According to PBEsol, Al₂Ga₂AsSb₃ (space group P3m1, trigonal) has a formation energy from the elements of -0.1 eV atom⁻¹.

At the HSEsol level, NiMoZrSi₃ (space group Amm2, orthorhombic) shows a volume per atom of 15 Å³ per atom.

At the MACE-MPA-0 (machine-learned potential) level, PbCoRuO₆ (space group P312, trigonal) (P = 6 GPa) shows a volume per atom of 12 Å³ per atom.

At the HSE06 level, TbGeBi (space group Cmcm, orthorhombic) shows a calculated band gap of 0.0 eV.